DFT results

Compound; Case; Theory; Remark; Transition level above valence band of amorphous InGa3Zn2O8 (+2/0) [eV]
vacant O site near the boundary between non-crystalline HfO2 and non-crystalline InGa3Zn2O8; a-InGa3Zn2O8 side, 5.0 Å from interface 2, local coordination 2 Ga + 1 In; HISS; "one site in one model; one charge is only metastable; the glass itself may hold the carrier; a nearby site is lower; a lower state of another sort isn't counted; includes a wider rearrangement of the stack; not converged with the cell's size; a lower structure may be missing; the same calculation in HSE06 missed its lab check"; 3.90